formula & case & theory & remark & log10 of the rate constant in cm³ molecule⁻¹ s⁻¹ (100 °C, high-pressure limit) & log10 of the rate constant in cm³ molecule⁻¹ s⁻¹ (200 °C, high-pressure limit) & log10 of the rate constant in cm³ molecule⁻¹ s⁻¹ (300 °C, high-pressure limit) & log10 of the rate constant in cm³ molecule⁻¹ s⁻¹ (400 °C, high-pressure limit) \\
\hline
metathesis reaction Si(CH$_3$)$_4$ + Zn(C$_2$H$_5$)$_2$ → Si(CH$_2$CH$_3$)(CH$_3$)$_3$ + Zn(C$_2$H$_5$)(CH$_3$) in the gas phase & - & transition-state theory with Eckart tunneling on r2SCAN-D4//ωB97X-D3(BJ) & not checked against measurements & -43.5 & -37.6 & -33.8 & -31.0 \\
gas-phase abstraction Ru(dmbd)(CO)3 + NH2 → Ru(CH3C(CH2)C(CH2)CH2)(CO)3 + NH3 & dmbd: 2,3-dimethylbutadiene & transition-state theory with Eckart tunneling on r2SCAN-D4//ωB97X-D3(BJ) & not checked against measurements & -13.9 & -13.8 & -13.7 & -13.6 \\